First-principles data

crystal & space group & case & method & remark & result \\
\hline
gaseous Hf(NHtBu)(OMe)3 & - & name: (tert-butylamido)trimethoxohafnium & PBE0-D3(BJ)//ωB97X-D3(BJ) & not checked against measurements & vertical ionization energy 7.81 eV; adiabatic ionization energy 7.33 eV \\
gas-phase dissociation WCl5(OSiMe3)⁺ → WCl5 + OSiMe3⁺ (rearranged) & - & - & ωB97M-V//ωB97X-D3(BJ) & not checked against measurements; the ion is at best metastable & dissociation energy at 0 K -0.12 eV \\
atomic H on the Mo(111) surface & - & the most weakly bound atom of an adsorbed layer of 9.7 H atoms/nm² (5 per cell), with the others left on the surface, most stable site & rev-vdW-DF2 & - & height of H above the clean surface's top atoms 0.34 Å; distance from H to the nearest Mo 1.90 Å; distance from H to the nearest other H of the layer 2.56 Å; Bader charge of H -0.41 e \\
gas-phase protolysis Ru(acac)2(CO)2 + HI → Ru(acac)I(CO)2 + Hacac & - & Hacac: acetylacetone (enol), acac: acetylacetonate & transition-state theory with Eckart tunneling on PBE0-D3(BJ)//ωB97X-D3(BJ) (ωB97X-V for some structures) & the same calculation in ωB97M-V missed its lab check on rates & log10 of the rate constant in cm³ molecule⁻¹ s⁻¹ (100 °C, high-pressure limit) -20.2; log10 of the rate constant in cm³ molecule⁻¹ s⁻¹ (200 °C, high-pressure limit) -18.8; log10 of the rate constant in cm³ molecule⁻¹ s⁻¹ (300 °C, high-pressure limit) -17.9; log10 of the rate constant in cm³ molecule⁻¹ s⁻¹ (400 °C, high-pressure limit) -17.2 \\
2H-molybdenum(IV) sulfide & - & complex formed by a Ti atom occupying a Mo lattice site and a C atom occupying a S lattice site (Ti_Mo–C_S), 2H polytype, at the measured lattice, charge 0, Cs symmetry & HSE & - & mean distance from C to 2 Mo neighbours (for the defect's C) 1.981 Å \\
adsorbed O2 on an unsupported MoSe2 monolayer & - & coverage 0.66 per nm², reacted: split into O (on Mo) and SeO (with Se from the surface, unbound), 1 O-O bond opened & RPBE-D3//r²SCAN+rVV10 & not checked against measurements; other products may be lower & reactive adsorption energy from the gas (negative if exothermic) -1.16 eV \\
cubic zinc telluride & - & Mg atom occupying a Zn lattice site (Mg_Zn), neutral, 1e20 defects/cm³ & r²SCAN + T-matrix and Boltzmann transport & this method missed its lab check; the change in the bonds probably reaches beyond the atoms calculated & lattice thermal conductivity at 300 K (with only the defect's mass change) 17.1 W/(m K); lattice thermal conductivity at 300 K (with only the defect's force-constant change) 16.5 W/(m K) \\
6-layer stack of BN in Ab Ca Ab Bc Ca Ab stacking & - & sites lettered from the bottom, anions in capitals & rev-vdW-DF2 with spin-orbit coupling & not checked against measurements & valence band maximum relative to the vacuum above (at 0.98 of the way from Γ to K) -5.527 eV; share of the valence band maximum on layer 1 from the bottom 5 %; share of the valence band maximum on layer 2 from the bottom 93 %; share of the valence band maximum on layer 3 from the bottom 2 %; share of the valence band maximum on layer 4 from the bottom 0.00 %; share of the valence band maximum on layer 5 from the bottom 0.00 % \\
cubic platinum dialuminide (PtAl2) & No. 225 & K atom occupying a Pt lattice site (K_Pt) & r²SCAN & - & Bader charge of K 0.64 e; magnetic moment of K 0 μB; relaxation volume 33.6 Å³; shortest K-Al distance 3.18 Å \\
single Co impurity atom in low-density glassy SiO2 & - & charge +2, Fermi level at mid-gap, mean over cells' lowest sites & HSE06 on r²SCAN geometries & not checked against measurements; the glass is a bond-switching model & solution energy (against a free Co atom) -0.65 eV \\
As substituted for a single top-layer atom at the (100) face of ferromagnetic Ni & - & - & rev-vdW-DF2 & this method missed its lab check on pure metals & substitution energy (As taken from gaseous AsH3 minus 3/2 H2, Ni returned to ferromagnetic solid Ni) -2.58 eV; segregation energy (from the like site 5.2 Å deep, negative if this site is favored) -1.24 eV \\
hydroxylated monoclinic HfO2(-111), with 2.3 terminal OH and 2.3 bridging OH per nm² & - & band of the rock of CH3 bonded to C (mixed with the twist of CH2 bonded to Al and C; the higher in wavenumber of 2 such; one mode per cell) at the reacting site after the step O-H* + AlEt3 → O-AlEt2* + C2H6, 1.3 nm² cell & r²SCAN+rVV10 & such values missed their lab check in r2SCAN+rVV10; the product may have lower forms & harmonic wavenumber 1196 cm-1; harmonic wavenumber with D in place of H 937 cm-1 \\
wurtzite AlN & P63mc & Sr on Al's site, charge +1, spin 1, about Cs symmetry, nucleus: Sr with 5 N at 2.28 to 2.90 Å, part of the defect, 2.3 Å from the atom with the most spin & PBEsol on HSE06 geometries & the isotropic part lacks core polarization & isotropic ⁸⁷Sr hyperfine coupling a 14.1 MHz; axial ⁸⁷Sr hyperfine coupling b (A∥ = a + 2b) -4.66 MHz \\
Si–O bond cleavage by HF in the low-k organosilicate cluster model Si(CH3)(OH)2-OSiH3 in aqueous solution & - & 6 further explicit waters, etchant at 1 mol/L, associative path & ωB97M-V/SMD//B3LYP-D4 & this method missed its lab check & Gibbs energy of the reactant complex relative to the separated reactants (25 °C) 20.9 kJ/mol; Gibbs energy of the first transition state relative to the separated reactants (Si-F forms, 25 °C) 62.3 kJ/mol; Gibbs energy of the intermediate relative to the separated reactants (adduct, 25 °C) 49.6 kJ/mol; Gibbs energy of the second transition state relative to the separated reactants (Si-O breaks and H transfer, 25 °C) 55.7 kJ/mol; Gibbs energy of the product complex relative to the separated reactants (25 °C) 11.8 kJ/mol \\
clean GaAs(001) with the β2(2×4) reconstruction & - & reaction Sb(CH3)3(g) → Sb(CH3)2* + CH3* (dissociative adsorption) at the two atoms of one dimer (bare As and bare As), the dimer is a top one, 2.55 nm² cell & rev-vdW-DF2//r²SCAN+rVV10 & r2SCAN+rVV10 missed its lab check on barriers; a higher saddle may lie on the way; the adsorbed state is at another site & activation barrier (from the adsorbed state) 2.77 eV \\
MoO2BrF + HF → MoO2F2 + HBr (gas-phase protonolysis) & - & - & ωB97X-D3(BJ) & - & Mo-Br distance (reacting bond in the first reactant) 2.39 Å; Mo-Br Mayer bond order (reacting bond in the first reactant) 1.02; Hirshfeld charge on the Mo in the first reactant 0.96 e; H-F distance (reacting bond in the second reactant) 0.93 Å; H-F Mayer bond order (reacting bond in the second reactant) 0.97 \\